{"compound": "the reaction IrCl(CO)2* → Ir(CO)2* + Cl* on Ir(111)", "method": "optB88-vdW//rev-vdW-DF2", "remark": "this method puts whole depositions too far uphill", "energy of reaction with all species adsorbed separately [eV]": 0.15}
{"compound": "Ti(CH₃NCH₂)(a) → Ti(a) + CH₃NCH₂(a) on the Al₃Ti(110) surface terminated by Al", "method": "rev-vdW-DF2", "remark": "this method puts whole depositions too far uphill", "energy of reaction with all species adsorbed separately [eV]": 1.18}
{"compound": "the reaction RuF5* + AlH3* → AlH3F* + RuF4* on Ru(0001)", "method": "r2SCAN+rVV10//rev-vdW-DF2", "remark": "this method puts whole depositions too far uphill", "energy of reaction with all species adsorbed separately [eV]": -2.34}
{"compound": "loss of one H atom from adsorbed AlHI to the Mo(110) surface, leaving AlI* and H*", "method": "r2SCAN+rVV10//rev-vdW-DF2", "remark": "this method puts whole depositions too far uphill; an adsorbate has partly split", "energy of reaction with all species adsorbed separately [eV]": -0.29}
{"compound": "loss of one O atom from adsorbed HCOO to the Rh(111) surface, leaving HCO* and O*", "method": "optB88-vdW//rev-vdW-DF2", "remark": "not checked against measurements", "energy of reaction with all species adsorbed separately [eV]": 0.36}
{"compound": "the reaction RuH(PF3)4* → RuH(PF3)3* + PF3* on Al-terminated RuAl(100)", "method": "r2SCAN+rVV10//rev-vdW-DF2", "remark": "this method puts whole depositions too far uphill; an adsorbate has partly split", "energy of reaction with all species adsorbed separately [eV]": -1.90}
{"compound": "clean Si(001)-2x1", "system": "reaction SnCl2(g) → SnCl2* (addition to dangling bonds; the Sn atom bridges the two sites) at the two atoms of one dimer (bare Si and bare Si), lateral cell area of 2.36 nm²", "method": "rev-vdW-DF2//r2SCAN+rVV10", "remark": "not checked against measurements; other bonds change too", "energy of reaction, from isolated reactants to product [eV]": -1.99}
{"compound": "CH₃N(CH₃)CH₂CHN(CH₂)CH₃* → CH₃N(CH₃)CH₂CN(CH₂)CH₃* + H* on the Si-terminated NiSi₂(111) surface", "method": "rev-vdW-DF2", "remark": "not checked against measurements", "energy of reaction with all species adsorbed separately [eV]": -0.21}